Simulation summary

TiYbSbO6 [P312, #149]
functional: r2SCAN shifted to the HSE06 gap
long-wavelength limit of the optical refractive index n_∞: 1.91
clamped-ion dielectric permittivity ε(∞): 3.64
refractive index n (λ = 589 nm): 1.93
Δn(λ → ∞): 0.074
birefringence (λ = 589 nm): 0.076
V-number: 49

AgLa6Se5 [C2/m, #12]
functional: r2SCAN+rVV10
unscreened plasma frequency: 2.16 eV
RMS Fermi velocity: 2.92 ×10⁵ m/s
electrical resistivity times electron MFP: 33.3 ×10⁻¹⁶ Ω m²
lowest free-carrier plasma energy: 1.99 eV
max. plasma freq.: 2.32 eV
ρ_0λ along the best axis: 29.1 ×10⁻¹⁶ Ω m²